Calculated properties

compound & system & method & remark & result \\
\hline
α-quartz SiO$_2$(0001) surface with 9.7 geminal OH groups per nm² & etch step (*O)2SiF2 + H2(g) → (*O)SiHF2 + *OH (H2 breaking the Si-O back bond), 1.44 nm² cell & transition-state theory on rev-vdW-DF2//r2SCAN+rVV10 & r2SCAN+rVV10 missed its lab check on barriers; a higher saddle may lie on the way; a lower path may exist & log10 of the rate of passage through the TS in s⁻¹ per free site from the gas-phase reactant at 1 Torr and 25 °C -36.7; log10 of the rate of passage through the TS in s⁻¹ per free site from the gas-phase reactant at 1 Torr and 250 °C -19.3; log10 of the rate of passage through the TS in s⁻¹ per free site from the gas-phase reactant at 1 Torr and 600 °C -10.0 \\
bare monoclinic HfO2(-111) & ordered monolayer of the thiol C6H6S (R-SH → RS* + H*, R = phenyl, H* on a surface anion), 2.29 molecules per nm², 1 per cell & rev-vdW-DF2 & not checked against measurements & energy change per molecule on reaction of the gas with the uncoated surface (negative if energy is released) -2.01 eV; ΔE$_{rxn}$ per unit area (vs uncoated surface + gas, negative if exothermic) -4.6 eV/nm² \\
acid hydrolysis of the Si–C bond in the low-k organosilicate cluster model Si(CH$_3$)$_2$(OH)-CH$_3$ by aqueous H$_3$O⁺ & 3 further explicit waters, etchant at 1 mol/L, dissociative path & ωB97M-V/SMD//B3LYP-D4 & this method missed its lab check; probably too high, as the hydronium must stay beside the bond & E$_{elec}$(RC) rel. to isolated reactants -34.9 kJ/mol; electronic energy of the first transition state relative to the separated reactants (Si-C breaks and 2 H transfers) 103.5 kJ/mol; electronic energy of the first intermediate relative to the separated reactants (with the bond broken and nothing in its place) 66.8 kJ/mol; ΔE(TS2, H transfer) relative to separated reactants 72.0 kJ/mol; electronic energy of the second intermediate relative to the separated reactants (with the bond broken and nothing in its place) 68.5 kJ/mol; electronic energy of the product complex relative to the isolated reactants -117.5 kJ/mol \\
gas-phase dissociative electron attachment e⁻ + SiH3CH2SiH2Me → SiH3CH2SiHCH3⁻ + H & parent molecule: 1,3-disilabutane & ωB97M-V//ωB97X-D3(BJ) & not checked against measurements & thermodynamic threshold (T = 0 K) 2.67 eV \\
Al(N(CH$_3$)$_2$)I2(ad) dissociation to Al(N(CH$_3$)$_2$)I(ad) + I(ad) over Al$_3$Ti(110) (Al termination) & - & r2SCAN+rVV10//rev-vdW-DF2 & this method puts whole depositions too far uphill & reaction energy with each species adsorbed separately 0.00 eV \\
gas-phase reaction Mo(NtBu)2(NMe2)2 → Mo(NtBu)2H(NMe2) + MeN=CH2 & - & PBE0-D3(BJ) & not checked against measurements & heat of reaction at 298 K (ΔH, negative if exothermic) 162.0 kJ/mol; reaction entropy at a temperature of 298 K and a pressure of 1 bar 174 J/(mol K) \\
Al(Me-amd)Cl adsorbed on Al-terminated RuAl(100) & Me-amd: N,N'-dimethylacetamidinate & rev-vdW-DF2 & - & r(C–C) within the adsorbate 1.52 Å; r(Al–Cl) within the adsorbate 2.16 Å \\
free-standing (111) slab of polar orthorhombic (Pca21) Hf$_{0.5}$Zr$_{0.5}$O$_2$ with 5 cation layers & polar axis c, Hf and Zr in alternate planes, with 3 NH3 taken up on each face per 45 Å² cell & r2SCAN+rVV10 & not checked against measurements & average bond length in cation layer 1 from the positive polar surface 2.136 Å; average bond length in cation layer 2 from the positive polar surface 2.133 Å; average bond length in cation layer 3 from the positive polar surface 2.133 Å; average bond length in cation layer 4 from the positive polar surface 2.134 Å; average bond length in cation layer 5 from the positive polar surface 2.146 Å \\
the reaction MoOCl4* → MoOCl3* + Cl* on Si-terminated Mo5Si3(110) & - & harmonic transition-state theory on RPBE//rev-vdW-DF2 & a bond is so stretched that an adsorbate may be little more than its pieces; it probably has a faster way to split & log10 of the reverse reaction rate per site in s⁻¹ at unit coverages and 300 °C 1.3 \\
reaction (Cp)* → cyclo[CCHCHCHCH]* + H* on Si-terminated CoSi2(111) precovered with 16.1 Si per nm² & 1.12 nm² cell & r2SCAN+rVV10//rev-vdW-DF2 & not checked against measurements & reaction energy with each species adsorbed separately 0.37 eV \\
bare Pt(111) & one impact of a neutral 6.8 eV Xe atom, incident at 45° from the normal, on a line that passes 1.40 Å from Pt at the top and 1.12 Å from Pt at the top, slab at 0 K, depths below the host's highest atom, negative above it & r2SCAN molecular dynamics & one trajectory, not a mean & kinetic energy of the projectile at t = 1.3 fs 6.86 eV; kinetic energy of the projectile at t = 24 fs 6.90 eV; kinetic energy of the projectile at t = 44.4 fs 6.92 eV; kinetic energy of the projectile at t = 64.8 fs 6.78 eV; kinetic energy of the projectile at t = 85.7 fs 6.28 eV; kinetic energy of the projectile at t = 107.9 fs 5.01 eV \\
electron-impact ion-pair formation from gas-phase CFBr$_2$I giving CFBr$_2$⁺ and I⁻ & - & r2SCAN-D4//ωB97X-D3(BJ) & not checked against measurements & thermodynamic threshold (T = 0 K) 6.72 eV \\
bare Cu(111) & reaction [C4H9S]* + Hf(NEtMe)4 → NEtMe* + [C4H9S]Hf(NEtMe)3* (Hf(NEtMe)4 = tetrakis(ethylmethylamido)hafnium) at a full inhibitor layer of butanethiol (bound by BuSH → C4H9S* + ½ H2; 6.1 per nm²), 1.48 nm² cell, gas at 10 Pa & transition-state theory on r2SCAN+rVV10 & not checked against measurements; a higher saddle may lie on the way; a surface atom is drawn up, over an unknown barrier; an inhibitor lifts off the surface, over an unknown barrier; from a constrained structure, not a true saddle; with estimated vibrations & log10(ν / s⁻¹) of the reaction out of the adsorbed state at 250 °C 12.4; lg(k/s⁻¹) for the reaction starting from the adsorbed state, 250 °C -13.0 \\
initially bare TiN(100), then modified (N replaced by 3 Cl: 2.8 per nm²) & recoil ejection of Cl from the surface, kick along the outward normal to the Cl atom, which has 2 Cl-Ti bonds to the surface and is outermost, 0.71 nm² cell at 0 K, one trajectory after a recoil of 6.832 eV & r2SCAN molecular dynamics & the fragment may still share charge with the slab where its flight was stopped & potential energy gain after 75.65 fs 4.02 eV; potential energy gain after 93.2 fs 4.37 eV; potential energy gain after 109.17 fs 4.53 eV \\
wurtzite-type AlN with scandium substituted on 27.1% of the cation sites & (0001) film at -1% biaxial strain, one quasi-random Al35Sc13N48 cell & r2SCAN+rVV10 & - & average AIM (Bader) charge of Al 2.50 e; average AIM (Bader) charge of Sc 1.88 e; average AIM (Bader) charge of N -2.33 e \\
gas-phase DI channel e⁻ + CF$_2$CFCF$_2$ → 2e⁻ + CF$_2$CFCF⁺ + F & parent molecule: pentafluoroallyl radical & CCSD(T)//ωB97X-D3(BJ) & not checked against measurements & thermodynamic threshold (T = 0 K) 13.41 eV \\
SiF$_4$ on the bare MgO(100) surface & coverage 0.71 per nm², intact & r2SCAN+rVV10 & - & distortion energy of the surface on adsorption 0.77 eV; ΔE$_{def}$ of the adsorbate 3.74 eV; interaction energy of the strained adsorbate and surface in the distortion/interaction analysis -6.45 eV; nonlocal correlation contribution to the adsorption energy (dispersion) -0.29 eV; ΔZPE of adsorption 0.03 eV; highest-frequency harmonic mode of the adsorbate 901 1/cm \\
AlH2(CH3) adsorbed on Al-terminated γ-TiAl(110) & - & rev-vdW-DF2 & - & shortest Al(adsorbate)–Al(surface) bond length 2.56 Å; shortest adsorbate-to-substrate Al–Ti bond distance 2.77 Å; shortest adsorbate-to-substrate H–Al bond distance 1.71 Å; shortest adsorbate-to-substrate H–Ti bond distance 1.88 Å; r(Al–C) within the adsorbate 1.97 Å; r(C–H) within the adsorbate 1.10 Å \\
isolated neutral F–Re atom pair & lowest electronic state found, relative to the separate atoms & scalar-relativistic LDA & not checked against measurements & pair interaction energy at an interatomic distance of 0.2 Å 10496.4 eV; pair interaction energy at an interatomic distance of 0.25 Å 6446.7 eV; pair interaction energy at an interatomic distance of 0.3 Å 4156.6 eV; pair interaction energy at an interatomic distance of 0.35 Å 2759.4 eV; pair interaction energy at an interatomic distance of 0.4 Å 1900.2 eV; pair interaction energy at an interatomic distance of 0.45 Å 1350.0 eV \\
gadolinium- and silicon-doped Pca2_1 ZrO$_2$ with the two dopants on 6.25% and 3.12% of the cation sites respectively and 1.56% of the O sites vacant for charge compensation & stress-free, one quasi-random Zr29Gd2SiO63 cell & LDA & not checked against measurements & Hill-averaged bulk modulus 215 GPa; modulus of rigidity (Hill average) 89 GPa \\
Ga$_2$O$_3$ with an amorphous structure & Ga atom (neighbours O at 1.85, 1.88, 1.91, 1.95 and 2.03 Å; nearest metal Ga at 2.85 Å; 5.25 Å from the defect) at an O vacancy holding one H (charge 0; as H on metal; the missing O was bonded to 3 Ga; nearest metals Ga at 1.8 Å, Ga at 2.2 Å, Ga at 2.2 Å, Ga at 3.0 Å and Ga at 3.2 Å) & r²SCAN & not checked against measurements; a learned potential made the glass; this method's Ga and In couplings were 30 to 70% too small in two measured radicals; the isotropic part lacks core polarization; this form is never the stable one in HSE06 & isotropic hyperfine coupling a$_{iso}$ of gallium-69 62.2 MHz; gallium-69 principal hyperfine value of least magnitude 60.2 MHz; principal value of A(⁶⁹Ga) with the second-largest magnitude 60.3 MHz; largest-magnitude principal value of the ⁶⁹Ga hyperfine tensor 65.9 MHz \\
clean AlN(000$\bar{1}$) surface with aluminum adatoms in a (2×2) arrangement & reaction NH3(g) → NH2* + H* (dissociative adsorption; NH2 goes to the Al adatom and H to the N rest atom) at an adatom and the nearest rest atom (bare Al and bare N), 1.00 nm² cell & transition-state theory on HSE06-D3(BJ)//r2SCAN+rVV10 & r2SCAN+rVV10 missed its lab check on barriers & lg(k/s⁻¹), adsorbed state → TS, at 1100 °C 10.6; lg(k/s⁻¹), adsorbed state → TS, at 1350 °C 10.8; lg(k/s⁻¹), adsorbed state → TS, at 1600 °C 10.9 \\
3C-silicon carbide & point defect O$_\text{C}$, charge +1, 1 unpaired electron, no free-carrier scattering, 1e20 defects/cm³ & PBEsol (partly with r2SCAN force constants) + T-matrix and Boltzmann transport & the same calculation in r2SCAN missed its lab check on dopants that give free carriers; leaves out scattering by the defect's spin or reorientation & average defect scattering rate of 2 THz phonons from mass contrast alone 0.0015 ns⁻¹; average defect scattering rate of 3 THz phonons from mass contrast alone 0.0081 ns⁻¹; average defect scattering rate of 4 THz phonons from mass contrast alone 0.028 ns⁻¹; average defect scattering rate of 6 THz phonons from mass contrast alone 0.18 ns⁻¹; average defect scattering rate of 8 THz phonons from mass contrast alone 0.87 ns⁻¹; average defect scattering rate of 12 THz phonons from mass contrast alone 0.71 ns⁻¹ \\
the reaction Sc(C2H5)I2* → ScI2* + C2H5* on Al/Sc-terminated Al3Sc(111) & - & r2SCAN+rVV10//rev-vdW-DF2 & this method puts whole depositions too far uphill & reaction energy with each species adsorbed separately 0.13 eV \\